LiNaClBr (R3m), S substituting for Br, under -1.5% of biaxial strain in the (0001) plane, 1 in 7 by GGA-PBE -> lattice parameter along the a axis 3.893 Å, c 19.79 Å, average distance from the impurity site to the 6 nearest atoms 2.734 Å, volume change per atom 0.205 %
In₃Te₄ (Fd3̄m, No. 227), neutral C interstitial, supercell of 28 atoms, under indium-rich conditions by r²SCAN (remark: doubtful: the cells may differ in a second way, such as a distortion that only some of them made, so their differences needn't come from the stated change) -> E_f 3.30 eV